DFT results

Task: estimate the MS-PBEl result for Al2SiS in I-42d, #122.
Answer: formation energy per atom -0.38 eV per atom

Q: What does DFT-HSE06 give for a neutral B vacancy in AlB3N4 in P-43m (32-atom cell)?
A: The average outward relaxation of the first-neighbor shell around the defect is 0.258 angstrom and the largest host-atom relaxation distance is 0.274 angstrom.

Q: What does DFT-r2SCAN give for In3Ga2PAs4 in Cm?
A: The volume per atom is 25.5 Å³ per atom.

Q: What does DFT-HSE06 give for the (101) facet of ordered NbW0.8Mo0.2 in P4/mmm, #123 (6.3 Å slab)?
A: The average DOS within approximately ±0.2 eV of the Fermi level is 0.709 states/eV per atom.

Q: What does DFT-PBEsol give for the (110) facet of La-Zn compound La8Zn in I4/mmm, #139 (22.6 Å slab)?
A: The work function φ is 2.96 eV.

Task: estimate the OFR2 result for the neutral F interstitial (F_{i}) in Cu6CrO8 (copper chromium oxide) in Fm-3m, #225 (30-atom supercell, referenced to the pure elements) (remark: doubtful: it includes the strain energy of another functional's geometry).
Answer: E_form -2.54 eV

Q: What does rVV10 give for the (11-20) facet of Al2C (aluminum carbide) in P63/mmc, #194 (9.3 Å slab) (remark: doubtful: the gap is so narrow that the bands may be crossed or inverted)?
A: The calculated band gap is 0.02 eV.

Q: What does DFT-r2SCAN give for a neutral Ba vacancy (V_{Ba}) (site 1 of 2) in Ba3InSb2O9 in P-3m1, #164 (45-atom supercell)?
A: The average outward relaxation of the first-neighbor shell around the defect is 0.109 angstrom and the largest host-atom relaxation distance is 0.131 angstrom.

Task: estimate the r2SCAN+D3(BJ)-ATM result for the (10-10) facet of Y-Pt-In-Sn compound Y3PtIn3Sn2 in P-62m, #189 (13.0 Å slab).
Answer: average DOS within approximately ±0.2 eV of the Fermi level 0.323 states/eV per atom

Q: What does DFT-r2SCAN give for substitutional Ca on the Ba site (Ca_{Ba}) (next to 3 Ba, 12 Mg and 1 Sr) in ordered Ba0.75Sr0.25Mg2 in P3m1, #156 (1/9 substitution)?
A: The energy of substitution is 0.03 eV.

Q: What does HISS give for CaFeGaO4 in Cmcm?
A: The calculated maximum gap around the Fermi energy is 5.146 eV, the calculated energy gap between occupied and unoccupied states is 5.146 eV and the maximum site-projected spin moment is 4.023 μ_B.

Task: estimate the PET-OMat-S (machine-learned potential) result for the Y-Pd-Sn compound Y2Pd4Sn in R-3m, #166.
Answer: K_0 92 GPa

Task: estimate the DFT-PBEsol result for the (010) facet of Ti2V2C3 (titanium vanadium carbide) in C2/m, #12 (7.5 Å slab).
Answer: surface energy γ 3.65 J/m^2

Task: estimate the r2SCAN+D3(BJ) result for a sheet of AgGeSeS2 in C2/m (1 layer).
Answer: formation energy per atom -0.20 eV per atom

Task: estimate the DFT-PBEsol result for Cl substituting for S (2-fold site) in RbFeS2 in C2/m (1 in 20) (remark: doubtful).
Answer: cell spin magnetic moment 0.006 μ_B and maximum site-projected spin moment 2.447 μ_B

Task: estimate the DFT-HSE06 result for Sc3PTe in P21/m, #11 (remark: doubtful: it includes the strain energy of another functional's geometry).
Answer: formation energy per atom -1.24 eV per atom